1. MgHfPt2Sb2 (I-42d), (110) surface, 4.5 Å film: r2SCAN meta-GGA ionization potential 4.2 eV
2. HfNbSeSTe2 (P1): rVV10 alloy formation enthalpy from the Cm parent compounds HfNbSe2Te2 and HfNbS2Te2 1.523 meV per atom
3. delafossite AgInO2, Ag-site Bi, substitution level 1/7: GGA-PBEsol (remark: doubtful: the moment doesn't fit the electron count, so bands are partly filled on this k-mesh) cell spin magnetic moment 1.397 μB, largest local spin magnetic moment μ_spin 0.171 μB
4. BaSrPtO3 (C2/m), (100) surface, 19.4 Å film: r2SCAN meta-GGA electron affinity 1.3 eV
5. ZrRhAs (P-62m): r2SCAN meta-GGA calculated Eg 0.0 eV
6. Sc6P3As2Sb (P-1), Sc-site Sr (next to 2 As, 3 P and 1 Sb), substitution level 1/18: GGA-PBEsol substitution energy E_sub 1.7 eV
7. Cu2Sb2Se5 (C2/m): rVV10 K0 33 GPa
8. La2YScO6 (010) (P2_1/c), 5.9 Å thick: GGA-PBEsol electron affinity 2.1 eV
9. LaCo3CuC (P6/mmm): r2SCAN meta-GGA lattice parameter a 5.099 Å, lattice constant c 6.677 Å
10. La2MoO6 (P2_1/c), Mo-site Nb, substitution level 1/4: r²SCAN+rVV10 substitution energy E_sub -0.3 eV
11. Ru2Cl5I (Amm2), Ru-site Mn, substitution level 1/8: PET-OMat-S (machine-learned potential) (remark: doubtful: it includes the strain energy of another functional's geometry) substitution energy E_sub -1.4 eV
12. Mg2SeTe (P3m1): SevenNet-0 (machine-learned potential) E_form -1.1 eV per atom